First-principles data

crystal  space group  method  remark  lattice constant c [Å]
tetragonal copper aluminum dioxide  P4/mmm  PBE+D3(BJ)  doubtful  3.220